cubic NiSi₂ (Fm3̄m, No. 225), O in an interstitial position (Oᵢ), ground-state configuration, O adjacent to 2 Si and 1 Ni by DFT (r2SCAN) -> vibrational energy ħω of O in the fixed host (lowest of three modes) 24 meV, vibrational energy ħω of O in the fixed host (middle of three modes) 78 meV, vibrational energy ħω of O in the fixed host (highest of three modes) 98 meV